Calculated properties

tetragonal Br5 Cl1 Cs2 Ti1(100) (space group I4mm, tetragonal), 3.7 Å slab
functional: HISS+SOC
calculated minimum direct energy gap: 3.478 eV

orthorhombic H1 I1 O1 Sr1(010) (space group Pnma, orthorhombic), 8.4 Å slab
functional: r2SCAN meta-GGA
electron affinity (EA): 1.34 eV

Ba9SrCa2 (space group P4/mmm), neutral Ba-on-Ca antisite, 24-atom cell
functional: r2SCAN meta-GGA
density of states within about 0.4 eV of the Fermi energy: 1.395 states/eV per atom

tetragonal VNbO4 (vanadium niobium oxide) (space group I4_1/a, tetragonal), (001)-oriented surface, 12.6 Å slab
functional: HSE06 hybrid DFT
ionization energy: 6.14 eV

KAs2 (space group C2/m)
functional: HISS
calculated band gap: 1.38 eV

orthorhombic intermetallic V2Pt (space group Fmmm, orthorhombic)
functional: GGA-PBEsol
remark: doubtful: it relaxed to a cell whose proportions differ from the given one's by over 8%
volume: 13.7 Å³/atom

MoCo2Al (space group P4/mmm), neutral Mo vacancy, 32-atom cell
functional: r2SCAN meta-GGA
average nearest-neighbor outward relaxation at the defect site: -0.044 angstrom
largest atomic shift in the host crystal: 0.086 angstrom

hexagonal ordered Hf2Se0.5S0.5 (space group P-6m2, hexagonal), neutral selenium on the sulfur site (Se_S), supercell size: 24 atoms, reference: pure elements
functional: SevenNet-l3i5 (machine-learned potential)
ΔEf: 0.66 eV

orthorhombic intermetallic Sc4CuAg5 (space group Cmmm, orthorhombic)
functional: r2SCAN meta-GGA
ΔEf: -0.26 eV atom⁻¹

rhombohedral Pd3Te8 (palladium telluride) (space group R-3, rhombohedral), neutral palladium on the tellurium site (Pd_Te) (4-fold site), in the palladium-rich limit, using a cell of 33 atoms
functional: PET-OMAD-S (machine-learned potential)
ΔEf: 0.26 eV

La2Rh4AgSn3 (space group C222), Pb substituting for Sn (8-fold site), 1 in 9
functional: r2SCAN+SOC
remark: doubtful: it includes the strain energy of another functional's geometry
substitution energy E_sub: 0.56 eV

trigonal Mg1 S2 Te1 Zn2 (space group P3m1, trigonal), neutral vacant magnesium site (Va_Mg), 54 atoms/cell
functional: GGA-PBEsol
remark: doubtful
total magnetization of the cell: 0.326 μ_B
largest local spin magnetic moment μ_spin: 0.022 μ_B